Calculated properties

An In atom (bonded to 6 O; 3.61 Å from the defect) at an O vacancy holding two H (charge 0; as two H on metals; the missing O was bonded to 2 In and 2 Zn; nearest metals In at 2.0 Å, Zn at 2.0 Å, Zn at 2.2 Å, In at 2.7 Å and Ga at 3.3 Å) in InGaZnO4 quenched into the amorphous state at 3 K ps⁻¹ was studied in LAK on r2SCAN geometries (remark: such values missed their lab check, which had only other elements; a learned potential made the glass), where its ¹¹⁵In NQCC (C_Q) equals -85 MHz.